r2SCAN+D3(BJ)-ATM run on Y5Ga3Ge [Cm] finished: density of states within about 0.4 eV of the Fermi level = 0.647 states/eV per atom, energy of mixing from Y5Ga4 and Y5Ge4 in the C2/m structure = -8.196 meV/atom
DFT-HSE06 run on BaCuSi [P213] finished: density of states within about 0.4 eV of the Fermi level = 0.467 states/eV per atom
TASK run on CoNi4Cu3 [P3m1] finished: density of states within about 0.4 eV of the Fermi level = 0.935 states/eV per atom, spin polarisation near the Fermi level = -71.27 %, largest spin moment on one atom = 1.925 μB
DFT-PBEsol run on Y-124 (Y124) finished: density of states within about 0.4 eV of the Fermi level = 0.250 states/eV per atom
DFT-PBEsol run on MgPd7Te2 [I4/mmm], neutral tellurium-site vacancy, 30-atom simulation cell finished: density of states within about 0.4 eV of the Fermi level = 0.494 states/eV per atom
DFT-HSE06 run on Ta2Nb4As3P3 [Cm], neutral niobium-site vacancy (site 4 of 4), 36-atom simulation cell finished: density of states within about 0.4 eV of the Fermi level = 0.271 states/eV per atom
DFT-HSE06 run on Fe15GaAl4 [P4/mmm], osmium replacing iron (site 3 of 6), 6.67% Os substitution finished: density of states within about 0.4 eV of the Fermi level = 0.367 states/eV per atom, spin polarisation near the Fermi level = -30.13 %, net spin moment of the cell = 39.45 μB, largest spin moment on one atom = 3.125 μB
SOGGA run on Co3Cu3S8 [R-3m], neutral S vacancy (next to 2 Co and 2 Cu), 28-atom cell finished: density of states within about 0.4 eV of the Fermi level = 0.571 states/eV per atom
rev-vdW-DF2 run on RuCoNi6Si8 [Pm], germanium replacing silicon (site 7 of 8), site fraction 1/16 finished: density of states within about 0.4 eV of the Fermi level = 0.302 states/eV per atom
DFT-HSE06 run on Ba2PdCuN [P4/mmm], arsenic replacing nitrogen, site fraction 1/6 finished: density of states within about 0.4 eV of the Fermi level = 0.141 states/eV per atom
r2SCAN+SOC run on Be12Pd [I4/mmm], neutral palladium-site vacancy, 52-atom simulation cell finished: density of states within about 0.4 eV of the Fermi level = 0.171 states/eV per atom
DFT-r2SCAN run on Ni2Ge (dinickel germanide) [P63/mmc], molybdenum replacing germanium, 16.7% Mo substitution finished: density of states within about 0.4 eV of the Fermi level = 0.608 states/eV per atom
SCAN+rVV10 run on AgAl5 [P3m1], germanium replacing aluminum (site 6 of 10), site fraction 1/40 finished: density of states within about 0.4 eV of the Fermi level = 0.362 states/eV per atom
DFT-r2SCAN run on Zn3GaO4 [I-42m], cobalt replacing gallium, site fraction 1/4 finished: density of states within about 0.4 eV of the Fermi level = 0.117 states/eV per atom, spin polarisation near the Fermi level = -28.50 %, net spin moment of the cell = 2.905 μB, largest spin moment on one atom = 2.479 μB
DFT-HSE06 run on Ba5Ga2Sb [Fmmm], strontium replacing barium (4-fold site), site fraction 1/20 finished: density of states within about 0.4 eV of the Fermi level = 0.746 states/eV per atom
optB86b-vdW run on rock-salt gallium monotelluride (remark: doubtful) finished: density of states within about 0.4 eV of the Fermi level = 0.472 states/eV per atom
SOGGA run on Ag5Zn2Ga4 [P-1] finished: density of states within about 0.4 eV of the Fermi level = 0.277 states/eV per atom
DFT-PBEsol run on SrLa3Ti4O12 [Pmm2], fluorine replacing oxygen (site 2 of 6), site fraction 1/24 finished: density of states within about 0.4 eV of the Fermi level = 0.410 states/eV per atom
DFT-r2SCAN run on Y2Co2Zn [P4/mbm], neutral antisite yttrium on the zinc sublattice, 30-atom simulation cell finished: density of states within about 0.4 eV of the Fermi level = 0.840 states/eV per atom
DFT-HSE06 run on Y2PdGa7 [C222], lanthanum replacing yttrium, site fraction 1/6 finished: density of states within about 0.4 eV of the Fermi level = 0.256 states/eV per atom
OFR2 run on Rh12CoNi3 [P4/mmm], Ir substituting for Rh (site 1 of 5), 8.33% Ir finished: density of states within about 0.4 eV of the Fermi level = 1.365 states/eV per atom, spin polarisation near the Fermi level = -5.37 %, largest spin moment on one atom = 1.799 μB
DFT-r2SCAN run on Rh2In9 [P21/c], cobalt replacing rhodium, site fraction 1/8 finished: density of states within about 0.4 eV of the Fermi level = 0.322 states/eV per atom
DFT-HSE06 run on Ca4HfNb3N8 [R-3m], neutral C interstitial, 32-atom cell finished: density of states within about 0.4 eV of the Fermi level = 0.165 states/eV per atom
DFT-r2SCAN run on Pd8InGa2 [Immm] finished: density of states within about 0.4 eV of the Fermi level = 0.368 states/eV per atom